DFT-PBEsol run on LaSi (Cmcm) finished: compression modulus = 70 GPa
hybrid DFT (HSE06) run on LiNaCs2Te2 (P-4m2), Br(Te) center, 1 of 8 replaced finished: ΔE_sub = 0.82 eV
DFT (r2SCAN) run on HgSrGeSe4 (Ama2), P(Se) center (site 1 of 3), 1 of 16 replaced finished: lattice parameter a = 10.87 Å, lattice constant b = 10.88 Å, cell length c = 6.714 Å, mean dopant-site bond length (CN = 2) = 2.359 Å, ΔV_atom/V_atom = -0.447 %
DFT-PBEsol run on BiSeBr, sheet (remark: doubtful) finished: EA = 4.63 eV